a-Al2O3 on a-In3GaZn2O8, O atom (bonded to 1 Zn at 1.98 Å and 3 In at 2.14 to 2.36 Å; 4.6 Å from the defect's centre; 2.5 Å into the amorphous In3GaZn2O8 from the interface) at an O vacancy (charge +2; 5.2 Å into the amorphous In3GaZn2O8 from the interface) in a stack
functional: HSE06 ΔSCF
remark: atoms' shifts narrowly missed their lab check; one small model of the interface; includes a wider rearrangement of the stack
O 1s chemical shift from the average binding energy in the bulk-like region of the amorphous In3GaZn2O8 in the absence of the defect: 0.38 eV

Hf0.5Zr0.5O2-on-SiO2 dielectric stack on the (001) surface of silicon, O atom (bonded to 1 H at 0.97 Å, 1 Si at 1.69 Å and 1 Zr at 2.21 Å; bonded to the added H; 0.6 Å into the amorphous SiO2 from the SiO2/Hf0.5Zr0.5O2 interface nearest the channel's lower face) at interstitial H (charge +1; 1.2 Å into the amorphous SiO2 from the SiO2/Hf0.5Zr0.5O2 interface nearest the channel's lower face) in a stack
functional: HSE06 ΔSCF
remark: atoms' shifts narrowly missed their lab check; one small model of the interface
ΔEB(O 1s) relative to the average inside the defect-free amorphous SiO2 on the upper channel surface: 1.96 eV

In-Ga-Zn oxide (amorphous, 4:1:1 metal atomic ratio), O atom (neighbours Zn at 1.93 Å (which has 4 O), In at 2.11 Å (6 O), In at 2.15 Å (5 O), In at 2.53 Å (4 O); 3.1 Å from the defect) at an O vacancy (charge 0; the missing O was bonded to 4 In; nearest metals In at 1.8 Å, In at 2.1 Å, In at 2.2 Å, In at 2.8 Å and In at 3.5 Å)
functional: LAK ΔSCF on r2SCAN geometries
remark: not checked against measurements; a learned potential made the glass; includes a lasting rearrangement of the glass
O 1s XPS binding energy shift vs. the mean over O atoms in the defect-free film: -0.04 eV

SiO2 on the polar faces of 4H-SiC (model 4), O atom (bonded to 2 Si at 1.64 to 1.66 Å with an angle of 129°; 4.9 Å from the defect's centre; 1.0 Å into the amorphous SiO2 from the interface at the Si face (0001) of 4H-SiC) at a regular C-C bond with added 2 H (charge 0; 0.6 Å into the 4H-SiC from the interface at the Si face (0001) of 4H-SiC) in a stack
functional: r2SCAN ΔSCF on HSE06 geometries
remark: atoms' shifts narrowly missed their lab check; one small model of the interface; the named bond stays whole, and another breaks
O 1s chemical shift from the average binding energy in the bulk-like region of the amorphous SiO2 in the absence of the defect: -0.75 eV

In-Ga-Zn oxide (amorphous, 3:2:1 metal atomic ratio), O atom (neighbours Zn at 1.89 Å (which has 4 O), In at 2.02 Å (4 O), In at 2.11 Å (5 O); 3.56 Å from the defect) at an O vacancy holding one H (charge +1; as H on metal; the missing O was bonded to 1 In, 2 Ga and 1 Zn; nearest metals Ga at 1.8 Å, In at 2.0 Å, Ga at 2.6 Å, Zn at 3.1 Å and Ga at 3.2 Å)
functional: LAK ΔSCF on r2SCAN geometries
remark: not checked against measurements; a learned potential made the glass; without the cell's charged background, about 0.2 eV higher per unit of positive charge
O 1s XPS binding energy shift vs. the mean over O atoms in the defect-free film: 0.07 eV

amorphous SiO2 on amorphous InGaZnO4 (model 2), O atom (bonded to 1 H at 0.97 Å, 1 Zn at 1.94 Å and 1 In at 2.15 Å; bonded to the added H; 1.8 Å into the amorphous InGaZnO4 from the interface) at Cu on Ga's site with added H (charge -1; 3.7 Å into the amorphous InGaZnO4 from the interface) in a stack
functional: r2SCAN ΔSCF on HSE06 geometries
remark: atoms' shifts narrowly missed their lab check; one small model of the interface; includes a wider rearrangement of the stack; a lower structure may be missing
O 1s chemical shift from the average binding energy in the bulk-like region of the amorphous InGaZnO4 in the absence of the defect: 1.38 eV

h-boron nitride, nearest-neighbor O_N–O_N pair, at the measured lattice, charge 0, atom: O with 2 B at 1.38 Å, part of the defect
functional: HSE06 ΔSCF on r2SCAN geometries
remark: such values missed their lab check
ΔEB(O 1s) relative to O_N (q = +1): -3.85 eV

HfO2 on Si(001), O atom (bonded to 3 Hf at 2.03 to 2.27 Å; 4.6 Å from the defect's centre; 3.3 Å into the amorphous HfO2 from the interface) at an O vacancy with added H (charge +1; 1.7 Å into the amorphous HfO2 from the interface) in a stack
functional: r2SCAN ΔSCF on HSE06 geometries
remark: atoms' shifts narrowly missed their lab check; one small model of the interface; atoms move off their sites; the passivant doesn't stay bonded at the defect
XPS binding-energy shift of O 1s from the same atom's defect-free value: 0.35 eV

amorphous In-Ga-Zn oxide (In:Ga:Zn = 1:1:2), O atom (neighbours Ga at 1.93 Å (which has 4 O), Zn at 1.99 Å (3 O), Zn at 2.01 Å (4 O), Zn at 2.03 Å (4 O); 2.59 Å from the defect) at an O vacancy holding one H (charge -1; as H on metal; the missing O was bonded to 2 In and 2 Zn; nearest metals Zn at 1.9 Å, In at 2.1 Å, Zn at 2.7 Å, In at 3.0 Å and Ga at 3.2 Å)
functional: r2SCAN ΔSCF
remark: not checked against measurements; a learned potential made the glass; metals trap two of the electrons, and in HSE06 such forms are almost never as stable as charge +1; without the cell's charged background, about 0.2 eV higher per unit of positive charge
O 1s XPS binding energy shift vs. the mean over O atoms in the defect-free film: 0.91 eV

In-Ga-Zn oxide (amorphous, 1:4:1 metal atomic ratio), O atom (neighbours Ga at 1.90 Å (which has 5 O), Zn at 1.99 Å (3 O), In at 2.20 Å (5 O), In at 2.22 Å (5 O); 2.56 Å from the defect) at interstitial H (charge -1; as H on metal; nearest metals Zn at 1.8 Å, In at 1.9 Å, Ga at 2.9 Å, Zn at 2.9 Å and In at 3.1 Å)
functional: r2SCAN ΔSCF
remark: not checked against measurements; a learned potential made the glass; usually not the lowest form at this charge; without the cell's charged background, about 0.2 eV higher per unit of positive charge
O 1s XPS binding energy shift vs. the mean over O atoms in the defect-free film: -0.67 eV

monoclinic zirconium(IV) oxide [P2_1/c], nearest-neighbor Cl_O–Mg_Zr pair, charge +3, on the O site with 3 Zr at 2.05 to 2.16 Å, atom: O with 1 Cl at 1.65 Å, 1 Mg at 2.18 Å and 2 Zr at 2.28 to 2.72 Å, 1.7 Å from the defect
functional: HSE06 ΔSCF on r2SCAN geometries
remark: such values missed their lab check; less sure, as charge may have moved towards the hole
O 1s BE shift referenced to the same crystallographic site in the pristine host: 3.29 eV
ΔEB(O 1s) relative to the perfect-crystal O site average: 3.04 eV

amorphous InZnO_x (In/Zn = 2/1), O atom (neighbours Zn at 1.95 Å (which has 4 O), Zn at 1.99 Å (4 O), In at 2.14 Å (5 O), In at 2.52 Å (6 O); 3.9 Å from the defect) at an O vacancy (charge +2; the missing O was bonded to 4 In; nearest metals In at 2.3 Å, In at 2.4 Å, In at 2.5 Å, In at 2.8 Å and Zn at 3.4 Å)
functional: LAK ΔSCF on r2SCAN geometries
remark: not checked against measurements; a learned potential made the glass; without the cell's charged background, about 0.2 eV higher per unit of positive charge
O 1s XPS binding energy shift vs. the mean over O atoms in the defect-free film: 0.15 eV